Computed values

Crystal & Space group & Case & Functional & Remark & Result \\
\hline
β-Ga$_2$O$_3$ & - & W substitutional on Ga, charge +1, spin 1, on the Ga site with 6 O at a mean 2.00 Å, about C1 symmetry, nucleus: Ga with 6 O at 1.92 to 2.08 Å, 3.1 Å from the atom with the most spin & DFT-HSE06 & the isotropic part lacks core polarization & ⁶⁹Ga isotropic hyperfine coupling 109 MHz; Ga-69 dipolar hyperfine constant A$_{dip}$ (A∥ = A$_{iso}$ + 2A_dip) 1.75 MHz \\
monoclinic HfO2 & P21/c & Nb on Hf's site next to Si on Hf's site, charge -1, C1 symmetry, atom: the defect's Si, with 5 O as neighbours & HSE06 at r2SCAN's lattice & - & highest local vibrational mode (LVM) frequency with only this atom allowed to move 557 cm-1 \\